gaseous ZnMe(O2CH), name: (formato)(methyl)zinc by ωB97M-V without VV10//ωB97X-D3(BJ) (remark: not checked against measurements) → mean static electronic polarizability volume α′ 8.04 Å³
gaseous SnEtCl3, name: trichloro(ethyl)tin by ωB97M-V without VV10//ωB97X-D3(BJ) (remark: not checked against measurements) → mean static electronic polarizability volume α′ 15.6 Å³
gaseous Si(SiMe3)Cl3, name: trichloro(trimethylsilyl)silane by ωB97M-V without VV10//ωB97X-D3(BJ) (remark: not checked against measurements) → mean static electronic polarizability volume α′ 19.5 Å³
gaseous FeOCl, name: chlorooxoiron by ωB97M-V without VV10//ωB97X-D3(BJ) (remark: not checked against measurements; a ground state's spin is unsure) → mean static electronic polarizability volume α′ 7.19 Å³
gaseous InMe2(NSi2H6), name: (disilylamido)dimethylindium by ωB97M-V without VV10//ωB97X-D3(BJ) (remark: not checked against measurements) → mean static electronic polarizability volume α′ 18.0 Å³
gaseous MgH(tBu), name: (tert-butyl)hydridomagnesium by ωB97M-V without VV10//ωB97X-D3(BJ) (remark: not checked against measurements) → mean static electronic polarizability volume α′ 12.6 Å³
gaseous MoI5, name: molybdenum pentaiodide by ωB97M-V without VV10//ωB97X-D3(BJ) (remark: not checked against measurements) → mean static electronic polarizability volume α′ 34.8 Å³
gaseous PO2I, name: iododioxophosphorus by ωB97M-V without VV10//ωB97X-D3(BJ) (remark: not checked against measurements) → mean static electronic polarizability volume α′ 9.02 Å³
gaseous Mo(PMe3)2, name: bis(trimethylphosphine)molybdenum by ωB97M-V without VV10//ωB97X-D3(BJ) (remark: not checked against measurements) → mean static electronic polarizability volume α′ 36.2 Å³
gaseous Pt(CO)3(NH3), name: amminetricarbonylplatinum by ωB97M-V without VV10//ωB97X-D3(BJ) (remark: not checked against measurements) → mean static electronic polarizability volume α′ 14.5 Å³
gaseous allyl, name: allyl radical by ωB97M-V without VV10//ωB97X-D3(BJ) (remark: not checked against measurements) → mean static electronic polarizability volume α′ 6.31 Å³
gaseous ZrHCl, name: chlorohydridozirconium by ωB97M-V without VV10//ωB97X-D3(BJ) (remark: not checked against measurements) → mean static electronic polarizability volume α′ 13.4 Å³
gaseous In(MeCp)Me2, name: dimethyl(methylcyclopentadienyl)indium by ωB97M-V without VV10//ωB97X-D3(BJ) (remark: not checked against measurements) → mean static electronic polarizability volume α′ 19.8 Å³
gaseous S2F10, name: disulfur decafluoride by ωB97M-V without VV10//ωB97X-D3(BJ) (remark: not checked against measurements) → mean static electronic polarizability volume α′ 8.90 Å³
gaseous BH3(AsH3), name: (arsine)trihydridoboron by ωB97M-V without VV10//ωB97X-D3(BJ) (remark: not checked against measurements) → mean static electronic polarizability volume α′ 7.82 Å³
gaseous SnMe3(OSiMe3), name: trimethyl(trimethylsiloxo)tin by ωB97M-V without VV10//ωB97X-D3(BJ) (remark: not checked against measurements) → mean static electronic polarizability volume α′ 20.9 Å³
gaseous MoOCl(OtBu), name: (tert-butoxo)chlorooxomolybdenum by ωB97M-V without VV10//ωB97X-D3(BJ) (remark: not checked against measurements) → mean static electronic polarizability volume α′ 16.6 Å³
gaseous Ta(SiH3)F4, name: tetrafluoro(silyl)tantalum by ωB97M-V without VV10//ωB97X-D3(BJ) (remark: not checked against measurements) → mean static electronic polarizability volume α′ 10.9 Å³
gaseous ReO2, name: rhenium dioxide by ωB97M-V without VV10//ωB97X-D3(BJ) (remark: not checked against measurements) → mean static electronic polarizability volume α′ 6.53 Å³
gaseous ZrClBr3, name: tribromochlorozirconium by ωB97M-V without VV10//ωB97X-D3(BJ) (remark: not checked against measurements) → mean static electronic polarizability volume α′ 17.8 Å³
gaseous Pd(allyl), name: (allyl)palladium by ωB97M-V without VV10//ωB97X-D3(BJ) (remark: not checked against measurements) → mean static electronic polarizability volume α′ 10.5 Å³
gaseous Ni(NMe2)2, name: bis(dimethylamido)nickel by ωB97M-V without VV10//ωB97X-D3(BJ) (remark: not checked against measurements; a ground state's spin is unsure) → mean static electronic polarizability volume α′ 17.6 Å³
gaseous NiI(NH2), name: amidoiodonickel by ωB97M-V without VV10//ωB97X-D3(BJ) (remark: not checked against measurements) → mean static electronic polarizability volume α′ 12.0 Å³
gaseous InCl3(NCMe), name: (acetonitrile)trichloroindium by ωB97M-V without VV10//ωB97X-D3(BJ) (remark: not checked against measurements) → mean static electronic polarizability volume α′ 16.0 Å³